Computed values

[r2SCAN meta-GGA] Y6Zn23P in Fm-3m, No. 225: wavelength (dip in reflectance) = 480 nm, reflectance (dip in reflectance) = 53 %
[r2SCAN+rVV10] Y8AuTe4Se3 in R-3m: wavelength (dip in reflectance) = 400 nm, reflectance (dip in reflectance) = 21 %
[r2SCAN+rVV10] Y6AuTe5 in C2/m, No. 12: wavelength (dip in reflectance) = 470 nm, reflectance (dip in reflectance) = 23 %
[r2SCAN meta-GGA] Ni4PdAl5 in P4/mmm: wavelength (dip in reflectance) = 590 nm, reflectance (dip in reflectance) = 30 %
[r2SCAN+rVV10] La2AlSb4 in P-4m2, No. 115: wavelength (dip in reflectance) = 690 nm, reflectance (dip in reflectance) = 37 %
[r2SCAN meta-GGA] Ca3Cu4Ga2 in C2/m, No. 12: wavelength (dip in reflectance) = 670 nm, reflectance (dip in reflectance) = 62 %
[r2SCAN meta-GGA] Mg3Ru in Pmmn, No. 59: wavelength (dip in reflectance) = 440 nm, reflectance (dip in reflectance) = 48 %
[r2SCAN+rVV10] SbP2 in C2/m, No. 12: wavelength (dip in reflectance) = 520 nm, reflectance (dip in reflectance) = 34 %
[r2SCAN meta-GGA] Ti2Mn3Al in P4/mmm, No. 123: wavelength (dip in reflectance) = 420 nm, reflectance (dip in reflectance) = 43 %
[r2SCAN meta-GGA] Y3NiIn3Si2 in P-62m, No. 189: wavelength (dip in reflectance) = 650 nm, reflectance (dip in reflectance) = 47 %
[r2SCAN meta-GGA] Ca4ScTa3N8 in R-3m, No. 166: wavelength (dip in reflectance) = 720 nm, reflectance (dip in reflectance) = 4 %
[r2SCAN meta-GGA] Y3PbC in Pm-3m: wavelength (dip in reflectance) = 410 nm, reflectance (dip in reflectance) = 36 %
[r2SCAN meta-GGA] Ba2InAl4Ge3 in P-4m2, No. 115: wavelength (dip in reflectance) = 700 nm, reflectance (dip in reflectance) = 55 %
[r2SCAN meta-GGA] Sc3Ru3Ge2As in P-62m, No. 189: wavelength (dip in reflectance) = 530 nm, reflectance (dip in reflectance) = 46 %
[r2SCAN meta-GGA] DyMgSn in I4/mmm, No. 139: wavelength (dip in reflectance) = 700 nm, reflectance (dip in reflectance) = 43 %
[r2SCAN meta-GGA] CaLaPt2Ga2 in P-3m1: wavelength (dip in reflectance) = 420 nm, reflectance (dip in reflectance) = 35 %
[r2SCAN meta-GGA] CuAuAl in Ama2: wavelength (dip in reflectance) = 520 nm, reflectance (dip in reflectance) = 50 %
[r2SCAN+rVV10] AgSn2GeAs4 in I-42m, No. 121: wavelength (dip in reflectance) = 440 nm, reflectance (dip in reflectance) = 37 %
[r2SCAN meta-GGA] Sc4GeAs2P in P2/m: wavelength (dip in reflectance) = 620 nm, reflectance (dip in reflectance) = 36 %
[r2SCAN+rVV10] BaLaS2 in P63/mmc: wavelength (dip in reflectance) = 670 nm, reflectance (dip in reflectance) = 7 %
[r2SCAN meta-GGA] Y3PdAl3Ge2 in P-62m, No. 189: wavelength (dip in reflectance) = 530 nm, reflectance (dip in reflectance) = 47 %
[r2SCAN meta-GGA] Hf3PdZn2 in P4mm, No. 99: wavelength (dip in reflectance) = 550 nm, reflectance (dip in reflectance) = 50 %
[r2SCAN meta-GGA] TaNiRh in P6_3/mmc, No. 194: wavelength (dip in reflectance) = 610 nm, reflectance (dip in reflectance) = 45 %
[r2SCAN meta-GGA] Sr5Ir2Zn5 in C2/m, No. 12: wavelength (dip in reflectance) = 480 nm, reflectance (dip in reflectance) = 45 %